| Formula | Theory | Transition-state energy relative to the adsorbed reactant [eV] |
|---|---|---|
| loss of one N atom from adsorbed NHN to the Mo(111) surface, leaving NH* and N* | RPBE//rev-vdW-DF2 | 0.10 |